Simulation summary

compound, symmetry, system, functional, remark, result
gaseous SnH3(iPr), -, name: trihydrido(isopropyl)tin, CCSD(T)//ωB97X-D3(BJ), not checked against measurements, VIE 9.61 eV; adiabatic ionization energy (AIE) with the cation as a loose complex of fragments 8.41 eV
"thin-film AlN(0001) capacitor (wurtzite phase, IrO2-terminated SrIrO3(001) electrodes, short-circuited)", -, "8 cation planes thick, cubic perovskite SrIrO3 strained to fit the film, single domain", spin-polarized r2SCAN+rVV10 on geometries relaxed without spin, the same calculation in r2SCAN+rVV10 missed its lab check; an electrode reconstructed; an interface reacted; includes any change in the interface's bonding, change in electron barrier height on polarisation reversal (pointing away from the electrode minus towards it) 0.42 eV
single Ti atom on freestanding pristine monolayer 1H-MoSe2, -, -, r2SCAN+rVV10, not checked against measurements; a trap on the path costs more to leave; assumes that the spin changes freely, energy barrier for passing through the monolayer from the landing site 0.80 eV
reaction Mo(N(CH3)2)(NH)* → Mo(N(CH3)2)* + NH* on Mo/N-terminated β-Mo2N(001), -, -, optB88-vdW//rev-vdW-DF2, the same calculation in rev-vdW-DF2 missed its lab check, "ETS − EIS, with the adsorbed reactant as initial state 1.47 eV"
pair of neutral Mg and Cu atoms in vacuum, -, "zero of energy at infinitely separated atoms, lowest electronic state obtained", scalar-relativistic ωB97M-V, not checked against measurements, potential energy of interaction with the atoms 0.45 Å apart 938.2 eV; potential energy of interaction with the atoms 0.5 Å apart 689.3 eV; potential energy of interaction with the atoms 0.6 Å apart 396.3 eV; potential energy of interaction with the atoms 0.7 Å apart 241.5 eV; potential energy of interaction with the atoms 0.8 Å apart 147.2 eV; potential energy of interaction with the atoms 0.9 Å apart 88.60 eV
amorphous In-Ga-Zn-O (In:Ga:Zn = 1:1:2), -, "Ga atom (bonded to 4 O; 3.86 Å from the defect) at interstitial H (charge -1; as H on metal; nearest metals Zn at 1.7 Å, In at 2.1 Å, Zn at 2.3 Å, Ga at 2.6 Å and In at 3.2 Å)", r²SCAN, "not checked against measurements; a learned potential made the glass; usually not the lowest form at this charge; without the cell's charged background, about 0.2 eV higher per unit of positive charge; with the core hole its sign may differ", Ga 1s BE shift (initial state only) vs. mean Ga BE of the defect-free film -0.06 eV; initial-state gallium 1s core-electron binding energy minus that of the same atom without the defect -0.01 eV
the gas-phase dissociative electron attachment e⁻ + WBr5 → WBr4⁻ + Br, -, -, PBE0-D3(BJ)//ωB97X-D3(BJ), not checked against measurements, thermochemical reaction threshold ΔE(0 K) -0.18 eV
Rh, "Fm-3m, cubic", "Br at a vacancy trap site, Br coordinated by 12 Rh", r²SCAN, "not checked against measurements; the small cell strains the interstitial, raising its energy", "Eb of interstitial Br to the vacancy (no ZPE, Eb > 0 for attraction) 5.97 eV; binding energy Eb between the vacancy and the Br interstitial (zero-point vibrations included, positive if binding is favourable) 6.01 eV"
ZrO2, "P42/nmc, tetragonal", point defect Se_O, DD-RSH-CAM, -, trap level Et − Ev (2+/0) 3.33 eV; trap depth Ec − Et (2+/0) 3.33 eV
pair of neutral Zn and Hg atoms in vacuum, -, "lowest state found, positive when the dipole vector (− to +) points toward Hg", scalar-relativistic r2SCAN, -, electric dipole moment μ(r = 2.4 Å) 0.27 D; electric dipole moment μ(r = 2.6 Å) 0.20 D; electric dipole moment μ(r = 2.8 Å) 0.13 D
pair of neutral Li and Re atoms in vacuum, -, "zero of energy at infinitely separated atoms, lowest electronic state obtained", scalar-relativistic r2SCAN, "not checked against measurements; lacks spin-orbit coupling, which matters here", potential energy of interaction with the atoms 1.3 Å apart 8.167 eV; potential energy of interaction with the atoms 1.4 Å apart 5.819 eV; potential energy of interaction with the atoms 1.5 Å apart 4.267 eV; potential energy of interaction with the atoms 1.6 Å apart 2.872 eV; potential energy of interaction with the atoms 1.8 Å apart 0.938 eV; potential energy of interaction with the atoms 2 Å apart -0.118 eV
amorphous In-Ga-Zn-O (In:Ga:Zn = 5:1:6), -, "O atom (bonded to 4 Zn; 3.29 Å from the defect) at an O vacancy (charge 0; the missing O was bonded to 2 In and 2 Zn; nearest metals In at 1.4 Å, Zn at 2.2 Å, Zn at 2.6 Å, Zn at 2.6 Å and In at 2.7 Å)", r²SCAN, not checked against measurements; a learned potential made the glass; with the core hole its sign may differ, O 1s BE shift (initial state only) vs. mean O BE of the defect-free film 0.33 eV; initial-state oxygen 1s core-electron binding energy minus that of the same atom without the defect 0.24 eV
Pt, "Fm-3m, cubic", "foreign Cu atom on the (111) crystal face, Cu substituting for a mid-terrace surface Pt atom on unreconstructed vicinal (332), close-packed B-type steps (triangular microfacet), terrace width 12.8 Å, one Cu per 8.3 Å of step", GGA-PBEsol, -, height relative to the unrelaxed terrace -0.02 Å; d_min(Cu-Pt) 2.68 Å
oxidative attack of H2O2 on the Si–Si bond of the SiGe model cluster SiH(GeH3)2-SiH3 in aqueous solution, -, "1 M etchant, 3 extra explicit solvent waters, competing path to the lowest found, oxidation in multiple steps", r2SCAN-D4/SMD//B3LYP-D4, this method missed its lab check, Gibbs free energy barrier at 25 °C (largest rise from the reactants or any preceding minimum) 89.2 kJ mol⁻¹
an adatom of Co on free-standing monolayer 2H-MoSe2, -, -, HSE, a hybrid suits the metal reservoir poorly; not checked against measurements, neutral defect formation energy (hcp cobalt reference) 2.32 eV
the gas-phase dissociative electron attachment e⁻ + MoO2Me → MoO2 + CH3⁻, -, -, B2GP-PLYP-D3(BJ)//ωB97X-D3(BJ), not checked against measurements, thermochemical reaction threshold ΔE(0 K) 3.07 eV